Simulation summary

[RPA@r2SCAN] tetragonal Al₂CS (space group P4̄m2, #115): ΔE_f = -0.80 eV per atom
[PBEsol] orthorhombic TaMoAs₂ (tantalum molybdenum arsenide) (space group Imm2, #44): ΔE_f = -0.43 eV per atom
[r2SCAN] tetragonal Ba-In-Ga compound BaIn₂Ga₂ (space group I4/mmm, #139): ΔE_f = -0.51 eV per atom
[PBEsol] tetragonal Ti₄NbMo₃N₄ (titanium niobium molybdenum nitride) (space group I4mm, #107): ΔE_f = -1.17 eV per atom
[r2SCAN] cubic Nb-Pd-Rh compound Nb₆PdRh (space group Pm3̄, #200): ΔE_f = -0.25 eV per atom
[LDA] tetragonal RbNa₂TaSe₄ (rubidium sodium tantalum selenide) (space group I4̄2m, #121) (remark: doubtful: it includes the strain energy of another functional's geometry): ΔE_f = -0.97 eV per atom
[HSE06] tetragonal CHfN₃Ti₃ (space group I4mm, #107): ΔE_f = -1.63 eV per atom
[PBEsol] orthorhombic Al₃AsInSb₃ (space group Amm2, #38): ΔE_f = -0.15 eV per atom
[PBEsol] W3Fe (space group R-3m): ΔE_f = 0.16 eV per atom
[PBEsol] triclinic As₃P₅Tc₂ (space group P1, #1): ΔE_f = -0.30 eV per atom
[r2SCAN+SOC] monoclinic MgTl₂Cl₄ (magnesium thallium chloride) (space group C2/m, #12): ΔE_f = -1.55 eV per atom
[PET-MAD-S 1.6+D3(BJ) (machine-learned potential)] Al2NP (space group Pmc21): ΔE_f = -0.98 eV per atom